According to GW (G₀W₀@PBE), rhombohedral TiBi₂PbO₆ in No. 155 (at 6 GPa) has a calculated band gap of 1.3 eV.